optB88-vdW predicts that the (11-20) surface of TaSiC2 (R3m) (8.0 Å film) (remark: doubtful: it includes the strain energy of another functional's geometry) has a surface energy of 2.08 J/m2.

PBE+U predicts that the (001) surface of ZrTiO4 (P2/c) (7.6 Å film) has a surface energy of 1.07 J/m2.

PET-OMat-S (machine-learned potential) predicts that Ge on the P site (site 2 of 3) in Nb4AsP3 (Cc, #9) (1 of 12 replaced) has a substitution energy of 1.57 eV.

r²SCAN gives Ga2Al2As3Sb (Pmm2, #25) a density of 4.607 g/cm³, a mean distance to the nearest neighbour of 2.482 Å, a lattice constant a of 4.102 Å, a lattice constant b of 8.213 Å, a lattice constant c of 5.776 Å and a mean distance from Al to its 4 nearest neighbours of 2.509 Å.

GGA-PBEsol gives neutral O in an interstitial position in Mg2SSe (R3m, #160) (supercell size: 32 atoms) a theoretical widest gap near the Fermi level of 2.234 eV and a theoretical gap between filled and empty levels of 2.234 eV.

GGA-PBE gives Cd on the Al site in Al2CuCo (P4/mmm, #123) (1 of 16 replaced) (remark: doubtful: it includes the strain energy of another functional's geometry) a substitution energy of 1.54 eV.

GGA-PBE predicts that a sheet of MoW3S4Te4 (remark: doubtful) has an ionization potential of 5.75 eV.

DFT-LDA predicts that SnCdI3Br (Cm, #8) has an electron effective mass of 0.38 m_e.